Q: What does r²SCAN give for ZrTe [P-6m2] (r2SCAN structure) (remark: its Fermi surface is small, so slight doping could change this greatly)?
A: The mean Fermi velocity is 3.39 ×10⁵ m/s.

Task: estimate the ωB97M(2)//PBE0-D3(BJ) result for the gas-phase reaction CH2CHNCH2 → CH2CNCH2 + H (remark: not checked against measurements).
Answer: reaction enthalpy at 298 K 407.7 kJ/mol